Calculated properties

crystalline IrNi on an amorphous HfSiO4 substrate, interfacial oxygen 7 nm⁻²; r²SCAN (remark: a learned potential made the glass); workfunction of the detached gate metal 6.090 eV; unrelaxed W_sep 0.875 J/m^2
largely disordered Y3Ru on amorphous HfO2; r²SCAN (remark: a learned potential made the glass); workfunction of the detached gate metal 2.976 eV; unrelaxed W_sep 3.753 J/m^2
Ti3Mn on an amorphous HfSiO4 substrate; r²SCAN (remark: a learned potential made the glass); workfunction of the detached gate metal 3.419 eV; unrelaxed W_sep 3.067 J/m^2
largely disordered MoTl on an amorphous HfSiO4 substrate, interfacial oxygen 2 nm⁻²; r²SCAN (remark: a learned potential made the glass); workfunction of the detached gate metal 3.965 eV; unrelaxed W_sep 0.997 J/m^2
crystalline Ta3ZrN4 on amorphous HfO2 with 4.5 O/nm² between them; r²SCAN (remark: a learned potential made the glass); workfunction of the detached gate metal 5.807 eV
crystalline Tl on amorphous ZrO2 with 2 O/nm² between them; r²SCAN (remark: a learned potential made the glass); workfunction of the detached gate metal 4.551 eV; unrelaxed W_sep 2.037 J/m^2
crystalline HfTl on an amorphous Al2O3 substrate, interfacial oxygen 2 nm⁻²; r²SCAN (remark: a learned potential made the glass); workfunction of the detached gate metal 4.182 eV; unrelaxed W_sep 2.752 J/m^2
crystalline HfC on an amorphous HfSiO4 substrate, interfacial oxygen 2 nm⁻²; r²SCAN (remark: a learned potential made the glass); workfunction of the detached gate metal 4.836 eV; unrelaxed W_sep 1.577 J/m^2
crystalline MoN on amorphous ZrO2; r²SCAN (remark: a learned potential made the glass); workfunction of the detached gate metal 4.930 eV; unrelaxed W_sep 2.594 J/m^2
crystalline Mo3Os on amorphous HfO2; r²SCAN (remark: a learned potential made the glass); workfunction of the detached gate metal 4.023 eV; unrelaxed W_sep 2.971 J/m^2
crystalline Ru on amorphous HfO2; r²SCAN (remark: a learned potential made the glass); workfunction of the detached gate metal 4.980 eV; unrelaxed W_sep 1.394 J/m^2
crystalline HfTa on amorphous Al2O3 with 4.5 O/nm² between them; r²SCAN (remark: a learned potential made the glass); workfunction of the detached gate metal 3.843 eV; unrelaxed W_sep 3.067 J/m^2
largely disordered Pb on an amorphous ZrO2 substrate, interfacial oxygen 7 nm⁻²; r²SCAN (remark: a learned potential made the glass); workfunction of the detached gate metal 4.740 eV
crystalline MoC on an amorphous Al2O3 substrate, interfacial oxygen 2 nm⁻²; r²SCAN (remark: a learned potential made the glass); workfunction of the detached gate metal 5.033 eV; unrelaxed W_sep 2.374 J/m^2
Ti3Mn on amorphous Al2O3; r²SCAN (remark: a learned potential made the glass); workfunction of the detached gate metal 3.428 eV; unrelaxed W_sep 3.791 J/m^2
Pd3Be on an amorphous Al2O3 substrate; r²SCAN (remark: a learned potential made the glass); workfunction of the detached gate metal 4.659 eV; unrelaxed W_sep 1.414 J/m^2
MoZr on amorphous Al2O3; r²SCAN (remark: a learned potential made the glass); workfunction of the detached gate metal 3.387 eV; unrelaxed W_sep 3.110 J/m^2
Mo3Mn on an amorphous Al2O3 substrate; r²SCAN (remark: a learned potential made the glass); workfunction of the detached gate metal 3.993 eV; unrelaxed W_sep 2.303 J/m^2
largely disordered Re3Ca on amorphous ZrO2; r²SCAN (remark: a learned potential made the glass); workfunction of the detached gate metal 3.067 eV; unrelaxed W_sep 4.170 J/m^2
Co3Ta on an amorphous HfO2 substrate; r²SCAN (remark: a learned potential made the glass); workfunction of the detached gate metal 4.223 eV; unrelaxed W_sep 2.720 J/m^2
Mn3Ir on amorphous Al2O3; r²SCAN (remark: a learned potential made the glass); workfunction of the detached gate metal 4.509 eV; unrelaxed W_sep 2.108 J/m^2
Ti3Sb on an amorphous HfSiO4 substrate; r²SCAN (remark: a learned potential made the glass); workfunction of the detached gate metal 3.726 eV; unrelaxed W_sep 1.226 J/m^2
crystalline NiW on an amorphous HfSiO4 substrate; r²SCAN (remark: a learned potential made the glass); workfunction of the detached gate metal 4.538 eV; unrelaxed W_sep 1.901 J/m^2
BiTi on an amorphous HfO2 substrate; r²SCAN (remark: a learned potential made the glass); workfunction of the detached gate metal 3.786 eV; unrelaxed W_sep 1.134 J/m^2
Rh3W on an amorphous HfO2 substrate; r²SCAN (remark: a learned potential made the glass); workfunction of the detached gate metal 4.516 eV; unrelaxed W_sep 1.842 J/m^2
In3Ta on an amorphous HfO2 substrate; r²SCAN (remark: a learned potential made the glass); workfunction of the detached gate metal 4.071 eV; unrelaxed W_sep 0.648 J/m^2
largely disordered LuTi on amorphous Al2O3 with 4.5 O/nm² between them; r²SCAN (remark: a learned potential made the glass); workfunction of the detached gate metal 3.188 eV
crystalline Cu3Ir on an amorphous HfO2 substrate; r²SCAN (remark: a learned potential made the glass); workfunction of the detached gate metal 5.116 eV; unrelaxed W_sep 1.279 J/m^2
crystalline Zr3Hf on an amorphous ZrO2 substrate, interfacial oxygen 7 nm⁻²; r²SCAN (remark: a learned potential made the glass); workfunction of the detached gate metal 3.581 eV; unrelaxed W_sep 3.308 J/m^2
crystalline Mo3ZrC4 on an amorphous Al2O3 substrate, interfacial oxygen 7 nm⁻²; r²SCAN (remark: a learned potential made the glass); workfunction of the detached gate metal 5.374 eV
largely disordered Tl3W on an amorphous HfSiO4 substrate, interfacial oxygen 2 nm⁻²; r²SCAN (remark: a learned potential made the glass); workfunction of the detached gate metal 3.740 eV; unrelaxed W_sep 0.859 J/m^2
crystalline NbTaN2 on an amorphous ZrO2 substrate; r²SCAN (remark: a learned potential made the glass); workfunction of the detached gate metal 4.972 eV; unrelaxed W_sep 1.086 J/m^2